1. Y$_2$Pt$_6$B in Fm$\bar{3}$m, using the Y$_2$Ni$_6$B cell parameters: r2SCAN meta-GGA density of states within about 0.2 eV of the Fermi energy 0.620 states/eV per atom